Calculated properties

wurtzite GaN (P63mc), O on N's site next to a vacancy of Ga, in its lowest form at each charge / HSE06 (remark: the spin is unsure; not checked against measurements) / ΔEf (q = 0) at a hydrostatic volume change ΔV/V0 = -1.5%: 40 meV / ΔEf (q = 0) at a hydrostatic volume change ΔV/V0 = +1.5%: -56 meV / ΔE_form (-2% biaxial strain, (001) plane, q = 0): 56 meV / ΔE_form (+2% biaxial strain, (001) plane, q = 0): -182 meV / E_form(ε = -1%) − E_form(ε = 0), uniaxial σ ∥ [100], q = 0, lowest-energy orientation: -7 meV / E_form(ε = +1%) − E_form(ε = 0), uniaxial σ ∥ [100], q = 0, lowest-energy orientation: -37 meV
clean (0001) facet of β-Si3N4, etch step *NH2 + *NH → *N + NH3(g) (NH3 forming from NH2 and a neighbouring NH; once the site has reacted with 3 HCl), 1.50 nm² cell / rev-vdW-DF2//r2SCAN+rVV10 (remark: not checked against measurements; the initial surface may have a lower form; the surface is metastable, as it has a lower form) / overall reaction energy to the desorbed products: 1.55 eV / reaction energy with the adsorbed products as the final state: -0.29 eV
the second transition state in the aqueous cleavage of the Si-O bond of Si(NHSiH3)2(OH)-OSiH3 (a cluster model of silicon oxynitride) by water (helped by H3PO4), 3 further explicit waters, etchant at 1 mol/L, associative path; at this point: H transfer / ωB97M-V/SMD//B3LYP-D4 / Wiberg index of the scissile Si–O bond to the leaving group: 0.67 / central Si atomic charge (IAO): 1.80 e / IAO partial charge of the leaving oxygen atom: -1.01 e
Ni1 Si1 (Pnma), cleavage fracture on (100) planes, MnP-type structure, axes b < a < c, cut between atomic planes 0.87 Å apart, with Ni outermost on one side and Si on the other / r2SCAN+rVV10 on r2SCAN geometries (remark: not checked against measurements; r2SCAN probably overstates the clean faces' magnetism) / relaxed work of separation W_sep in the 1×1 surface cell (both surfaces combined): 5.20 J m⁻²
Pca2₁ ZrO2 with 18.8% Sb on cation sites, compensated by vacancies on 4.69% of O sites, stress-free, one quasi-random Zr26Sb6O61 cell, lowest unconstrained path found for polarization reversal in 32 formula units / r2SCAN+rVV10 (remark: not checked against measurements) / polarization reversal barrier: 69.9 meV per formula unit
a free-standing (011) film of 8 cation layers cut from polar orthorhombic (Pca21) ZrO2, polar axis c, in-plane lattice relaxed, with areas as cut, with 1 × (OH⁻ added on the positive face and H⁺ added on the negative face) per 38 Å² cell / r2SCAN+rVV10 (remark: not checked against measurements) / surface energy (mean of both faces, relative to the crystal and free H2O at 0 K): 1.3 J m⁻² / E_form from bulk monoclinic P21/c and free molecular H2O at 0 K: 417.6 meV per cation / total energy of the corresponding bulk phase relative to the bulk m-phase (P21/c): 34.8 meV per cation
the gas-phase dissociative electron attachment e⁻ + Al(CH2SiMe3)Cl2 → AlCl2 + CH2SiMe3⁻ / r2SCAN-D4//ωB97X-D3(BJ) (remark: not checked against measurements) / 0 K thermochemical limit for the reaction: 2.70 eV
gas-phase reaction SbCl → Sb + Cl / a collision-limit estimate on PBE0-D3(BJ) (remark: not checked against measurements) / upper bound on log10(k∞/s⁻¹) at 200 °C: -19.5 / upper bound on log10(k∞/s⁻¹) at 300 °C: -13.5 / upper bound on log10(k∞/s⁻¹) at 400 °C: -9.4
gas-phase dissociative electron attachment e⁻ + MoCl5(OMe2) → MoCl4(OMe2) + Cl⁻ / PBE0-D3(BJ)//ωB97X-D3(BJ) (remark: not checked against measurements) / 0 K thermochemical limit for the reaction: -1.73 eV
N-doped monoclinic Hf0.5Zr0.5O2 (P21/c) with N on 9.38% of anion sites and charge-compensating vacancies on 4.69% of O sites, stress-free, one quasi-random Hf16Zr16O55N6 cell / LDA / mean static dielectric constant at fixed strain: 18.6 / lowest principal low-frequency permittivity at constant strain, electronic plus ionic: 16.1 / intermediate principal static dielectric constant at constant strain: 19.5 / highest principal static k value at fixed strain: 20.4
Ru(0001) (clean surface), ordered monolayer of the amine C6H7N (R-NH2 → RNH2*, R = phenyl), 3.17 molecules per nm², 1 per cell / rev-vdW-DF2 (remark: this kind of calculation missed its lab check; such changes were mostly too negative) / work function shift relative to the uncoated surface: -2.05 eV
amorphous InGaZnO_x (In/Ga/Zn molar ratio 5/1/6), O atom (bonded to 1 In and 2 Zn at 1.92 to 2.09 Å), defect-free, quenched sample 1 / r²SCAN (remark: such values missed their lab check; a learned potential made the glass) / oxygen-17 quadrupolar coupling C_Q: 3.98 MHz / electric field gradient asymmetry parameter: 0.62
hydroxylated (-111)-oriented monoclinic HfO2 surface with 2.3 × 10¹⁴ terminal and 2.3 × 10¹⁴ bridging OH per cm², band of the bend of OH bonded to Hf (one mode per cell) at the reacting site before the step O-H* + WF6 → O-WF5* + HF, 1.3 nm² cell / PBEsol (remark: such values missed their lab check in r2SCAN+rVV10) / harm. freq.: 689 cm⁻¹
Al1 N1, As_{N} / r²SCAN (remark: this charge state isn't settled) / nearest-neighbor As-N distance (charge state +3): 2.00 Å / As displacement from the ideal lattice site, charge state +3: 0.52 Å
singly charged C3H8NO2 cation in the aqueous phase, singlet, protonated at amine N and carboxyl O; ligand, in any protonation state: β-alaninate / B3LYP-D4/C-PCM with no outer waters / highest harmonic frequency: 3691 cm⁻¹
Si, (Al_{Si}–Ga_{Si}) defect complex, in its lowest form at each charge / HSE06 / lowest eigenvalue of the elastic dipole tensor in charge state 0 (positive for lattice expansion): -1.1 eV / intermediate eigenvalue of the elastic dipole tensor in charge state 0 (positive for lattice expansion): 10.6 eV / largest principal value of the elastic dipole tensor in charge state 0 (positive for lattice expansion): 10.6 eV